Calculated properties

PBEsol on HSE06 geometries gives the niobium–scandium complex ($\mathrm{Nb_{Hf}}$–$\mathrm{Sc_{Hf}}$) in monoclinic hafnium oxide (space group P2$_1$/c, No. 14) (charge -1, spin 1/2, about C1 symmetry, nucleus: Hf with 7 O at 2.05 to 2.25 Å, 3.4 Å from the atom with the most spin) (remark: hardly checked against measurements for such a metal; the isotropic part lacks core polarization) an isotropic hyperfine coupling constant of ¹⁷⁷Hf of 4.63 MHz and a ¹⁷⁷Hf anisotropic hyperfine parameter b (A∥ = a + 2b) of 0.67 MHz.
PBEsol on HSE06 geometries gives F on O's site next to W on Hf's site in HfZrO4 (space group Pc) (polar orthorhombic phase, Hf and Zr in alternate (001) planes, charge +1, spin 1, on the O site with 2 Hf and 1 Zr at a mean 2.11 Å, about C1 symmetry, nucleus: Hf with 7 O at 2.05 to 2.26 Å, 3.48 Å from the atom with the most spin) (remark: hardly checked against measurements for such a metal; the isotropic part lacks core polarization) an isotropic hyperfine coupling constant of ¹⁷⁷Hf of 7.50 MHz and a ¹⁷⁷Hf anisotropic hyperfine parameter b (A∥ = a + 2b) of 0.39 MHz.